Simulation summary

Q: What does DFT (PBEsol) give for CdGe3S4 (space group R3m, rhombohedral)?
A: The ρ is 4.859 g/cm³, the mean NN distance is 2.522 angstrom, the unit-cell edge length a is 7.542 angstrom, the unit cell dimension c is 9.541 angstrom, the mean Ge–neighbor distance (6 nearest neighbors) is 2.703 angstrom and the mean Cd–neighbor distance (6 nearest neighbors) is 2.717 angstrom.